Simulation summary

We ran DD-RSH-CAM on Li substituting for Zn in orthorhombic Sr₂ZnP₂ (strontium zinc phosphide) [Cmc2₁] and found that its acceptor level (0/−1) above E_v is 0.02 eV and its acceptor level (0/−1) below E_c is 1.65 eV.
We ran r²SCAN+rVV10 with HSE06 band edges on interstitial Li in orthorhombic BiNO₄ [Pcca] (remark: further charges may be stable) and found that its zero-phonon line (ZPL) for hole capture at q = 0 is 3.28 eV, its relaxation energy for hole capture in charge state 0 is 1.64 eV, its emission peak energy for radiative hole capture in charge state 0 is 1.64 eV and its FWHM at 300 K of the luminescence from hole capture by a centre of charge 0 is 0.88 eV.
When a random alloy of CuAlTe0.208S1.792 [I-42d] is calculated with r²SCAN+rVV10, the E_f is -0.89 eV/atom.
When trigonal Gd₂I₂Si [P3̄m1] is calculated with r²SCAN+rVV10, the first-neighbor distance r(Gd–Si) is 2.91 angstrom and the first-neighbor distance r(Gd–I) is 3.17 angstrom.